Computed values

Formula; Functional; Remark; Mean number of N neighbors of a Si atom (within 2.2 Å)
amorphous W36Si14N50; r2SCAN; "not checked against measurements; a learned potential made the glass"; 3.2